First-principles data

LaLu5IrTe2 in Amm2 / DFT (PBEsol) (remark: doubtful: the cell and its end members may not have kept one structure) / mixing energy relative to La₆IrTe₂ and Lu₆IrTe₂ in the P-62m structure 56.33 meV/atom
orthorhombic La₂Lu₄IrTe₂ in Amm2 / DFT (PBEsol) (remark: doubtful: the cell and its end members may not have kept one structure) / mixing energy relative to La₆IrTe₂ and Lu₆IrTe₂ in the P-62m structure 119.6 meV/atom